Calculated properties

With DD-RSH-CAM, we obtain for sulfur-site germanium in cubic ZnS an emission width at 300 K (electron capture at charge +1) of 0.45 eV.